Simulation summary

Zn$_{2}$SiO$_{5}$ (space group Imm2) / r2SCAN / formation enthalpy -1.87 eV/atom
LaCo$_{3}$P$_{2}$ (space group Pmmn) / r2SCAN / nearest-neighbour Co–P distance 2.15 Å / nearest-neighbour La–P distance 2.91 Å / nearest-neighbour La–Co distance 2.93 Å
Ba$_{2}$B$_{2}$O$_{5}$ (space group P$\bar{1}$) / r2SCAN / shear modulus 18.0 GPa / Young's modulus of elasticity 48.3 GPa / Poisson ratio 0.34 / ρ 4.40 g/cm^3 / bulk modulus B 36.6 GPa / universal anisotropic index 5.9
HfCu2Au8 (space group C2/m) / r2SCAN / formation enthalpy -0.20 eV/atom
Ti$_{2}$Co$_{3}$In (space group P4/mmm) / r2SCAN / formation enthalpy -0.29 eV/atom
Sr4GeP4 (space group P42/nmc) / r²SCAN+rVV10 shifted to the HSE06 gap / long-wavelength limit of the optical refractive index n$_{∞}$ 2.80 / electronic contribution to the dielectric constant 7.87 / refractive index at 589 nm 3.35 / long-wavelength birefringence 0.047 / refractive-index anisotropy at 589 nm 0.198 / direct absorption onset at α = 1 μm⁻¹ 1.57 eV
Zn$_{3}$MnFe$_{8}$O$_{16}$ (space group P$\bar{4}$m2) / r²SCAN+U / rate of change of the band gap with pressure -16.1 meV/GPa / computed bandgap volume deformation potential α$_{V}$ 2.91 eV / logarithmic volume derivative of the magnetic moment 0.09 / bulk modulus B 181 GPa
Ti$_{45}$Se$_{16}$ (space group C2/m) / r2SCAN / number of 3d electrons per titanium atom in filled states 3.0 / centre of gravity of the occupied Ti 3d states with respect to the Fermi energy -1.41 eV / number of 4p electrons per selenium atom in filled states 4.5 / centre of gravity of the occupied Se 4p states with respect to the Fermi energy -5.74 eV
RbBaSb (space group P6$_{3}$/mmc) / r²SCAN+rVV10 shifted to the HSE06 gap / long-wavelength limit of the optical refractive index n$_{∞}$ 2.84 / electronic contribution to the dielectric constant 8.09 / refractive index at 589 nm 3.38 / long-wavelength birefringence 0.010 / refractive-index anisotropy at 589 nm 0.041 / direct absorption onset at α = 1 μm⁻¹ 1.29 eV
NaPu2Cl8 (space group #2) / r²SCAN+U / nearest-neighbour Pu–Cl distance 2.56 Å / nearest-neighbour Na–Cl distance 2.67 Å
CuMg$_{2}$WO$_{6}$ (space group P2$_{1}$/c) / r²SCAN+U / formation enthalpy -2.25 eV/atom
SrY$_{3}$Pt$_{8}$ (space group P3m1) / r2SCAN / ρ × λ (worst axis) 23.2 ×10⁻¹⁶ Ω m²
Eu$_{2}$NiH$_{6}$ (space group I4/mmm) / r2SCAN / ε$_{2}$^inter(3 eV) 3.1 / ε$_{2}$^inter(5 eV) 3.0
CaAg2Au2 (space group I4/mmm) / r2SCAN / L* (CIELAB colour) 84 / CIELAB a* (+ red, − green) -6 / yellowness (b*) 8 / C* value in CIELAB color space 11
C$_{16}$H$_{11}$BrO (space group Pc) / r²SCAN + SOC / valence-band spin splitting Δ$_{v}$ 0.00 meV / spin splitting of the conduction band 0.00 meV
SbH$_{4}$PO$_{4}$F$_{6}$ (space group C2/c) / r²SCAN+rVV10 / E_above_hull 0.0 meV atom⁻¹ / cohesive energy E$_{c}$ 4.03 eV/atom / ρ 3.15 g/cm^3 / ΔE$_{f}$ with SOC -2.004 eV/atom
Sc$_{3}$Ag$_{2}$Zn$_{7}$ (space group R$\bar{3}$m) / r2SCAN / unscreened plasma energy of the conduction electrons 4.75 eV / minimum unscreened ħω_p over polarizations 4.55 eV / lowest plasmon frequency 12.14 eV / −ε$_{1}$/ε$_{2}$ at 633 nm 0.67 / solar energy absorption of an opaque layer 36 % / luminous transmittance of a 10 nm thick film 43 %
Sr$_{6}$Sb$_{2}$AsP (space group P2$_{1}$/c) / r²SCAN+rVV10 / single-crystal elastic constant C44 20.0 GPa / single-crystal elastic constant C55 13.8 GPa / single-crystal elastic constant C66 21.2 GPa / single-crystal elastic constant C15 -0.1 GPa / single-crystal elastic constant C25 -0.6 GPa / single-crystal elastic constant C35 0.8 GPa
TaNb$_{4}$Au (space group P2/m) / r2SCAN / unscreened plasma energy of the conduction electrons 5.00 eV / minimum unscreened ħω_p over polarizations 4.30 eV / lowest plasmon frequency 14.47 eV / −ε$_{1}$/ε$_{2}$ at 633 nm 0.33 / solar energy absorption of an opaque layer 33 % / luminous transmittance of a 10 nm thick film 18 %
SrLa$_{3}$Co (space group Cmmm) / r2SCAN / V$_{zz}$ at the Sr nucleus -1.97 ×10²¹ V/m² / quadrupole asymmetry parameter for strontium 0.21 / magnitude of e²qQ/h at the Sr site 14.5 MHz / highest nuclear quadrupole resonance frequency of strontium 2.41 MHz / V$_{zz}$ at the Co nucleus 2.15 ×10²¹ V/m² / quadrupole asymmetry parameter for cobalt 0.72
Sc3Pt12Al (space group P4/mmm) / r2SCAN / average volume per atom 15.5 Å3/atom
BaBi5 (space group Immm) / r²SCAN+rVV10 / unscreened plasma energy of the conduction electrons 5.42 eV / minimum unscreened ħω_p over polarizations 4.37 eV / lowest plasmon frequency 11.72 eV / −ε$_{1}$/ε$_{2}$ at 633 nm 0.65 / solar energy absorption of an opaque layer 28 % / luminous transmittance of a 10 nm thick film 24 %
ZrZnGe (space group P4/nmm) / r2SCAN / density of states at the Fermi energy 0.32 per eV per atom
ordered Hf$_{0.5}$Zr$_{2.5}$Al (space group Pbam) / r2SCAN / plasma energy ħω_p 3.41 eV / r.m.s. Fermi speed 3.66 ×10⁵ m/s / ρ$_{0λ}$ product 16.0 ×10⁻¹⁶ Ω m² / ħω_p,min 3.40 eV / highest plasma frequency ω$_{p}$ in any direction 3.43 eV / ρ × λ (best axis) 15.8 ×10⁻¹⁶ Ω m²
Na3Ir(NO2)6 (space group R-3m) / r2SCAN / shear modulus 18.1 GPa / Young's modulus of elasticity 46.9 GPa / Poisson ratio 0.29 / ρ 3.33 g/cm^3 / bulk modulus B 38.0 GPa / universal anisotropic index 0.76
C$_{8}$H$_{9}$NO$_{3}$ (space group P$\bar{1}$) / r²SCAN+rVV10 / density-of-states mass of conduction electrons 5.4 m₀ / electron effective density of states (Nc) at 300 K 3.1e+20 cm⁻³ / energy difference between the first and second conduction bands 0.14 eV / hole effective mass m$_{p}$* 6.6 m₀ / density-of-states mass m$_{d}$* for holes 8.9 m₀ / valence band effective density of states N$_{v}$ at 300 K 6.6e+20 cm⁻³
K5AuO2 (space group Cmcm) / r²SCAN+rVV10 / E_above_hull 85 meV atom⁻¹ / cohesive energy E$_{c}$ 2.66 eV/atom / ρ 3.17 g/cm^3 / ΔE$_{f}$ with SOC -0.877 eV/atom
Sr2RhPt3Ga4 (space group P-4m2) / r2SCAN / number of 4d electrons per rhodium atom in filled states 8.5 / centre of gravity of the occupied Rh 4d states with respect to the Fermi energy -2.35 eV / number of 5d electrons per platinum atom in filled states 9.1 / centre of gravity of the occupied Pt 5d states with respect to the Fermi energy -3.62 eV / number of 4s electrons per gallium atom in filled states 1.3 / centre of gravity of the occupied Ga 4s states with respect to the Fermi energy -6.71 eV
C6H14F4N2O2Zr (space group P-1) / r²SCAN+rVV10 / V$_{zz}$ at the Zr nucleus 9.31 ×10²¹ V/m² / quadrupole asymmetry parameter for zirconium 0.82 / magnitude of e²qQ/h at the Zr site 39.6 MHz / highest nuclear quadrupole resonance frequency of zirconium 10.8 MHz
Rb2MnBr4 (space group P21/m) / r²SCAN+U+rVV10 / nearest-neighbour Mn–Br distance 2.48 Å / nearest-neighbour Rb–Br distance 3.39 Å
Sr$_{2}$UZrO$_{6}$ (space group P2$_{1}$/c) / r²SCAN+U / mean atoms-in-molecules (AIM) charge on Sr 1.61 e / mean atoms-in-molecules (AIM) charge on U 2.52 e / mean atoms-in-molecules (AIM) charge on Zr 2.65 e / mean atoms-in-molecules (AIM) charge on O -1.40 e
C$_{22}$H$_{26}$CdCl$_{2}$N$_{6}$O$_{12}$ (space group P$\bar{1}$) / r²SCAN+rVV10 shifted to the HSE06 gap / RI at 589 nm (vibration direction 40° from a) 1.57 / principal index of refraction at λ = 589 nm with vibration direction 46° from c 1.85 / principal index of refraction at λ = 589 nm with vibration direction 44° from c 2.31